DFT results

The reaction O-H* + MoO2Cl2 → O-MoO2Cl* + HCl at a full inhibitor layer of (dimethylamino)trimethylsilane (bound by SiMe3(NMe2) + H* → SiC3H9* + C2H7N; 2.5 per nm²) on α-cristobalite SiO2(101) with 4.9 single silanols per nm² (1.63 nm² cell, gas at 10 Pa) was studied in transition-state theory on rev-vdW-DF2//r2SCAN+rVV10 (remark: not checked against measurements; with estimated vibrations), where its Arrhenius E$_{a}$ of the reaction from the adsorbed state at 400 °C equals 0.93 eV, its log10[k(400 °C)/s⁻¹] for the adsorbed precursor state reacting equals 3.6, its log10 k$_{r}$ (reverse reaction, k$_{r}$ in s⁻¹) at 400 °C equals 9.5 and its log10 of the reaction probability at 400 °C equals -11.7.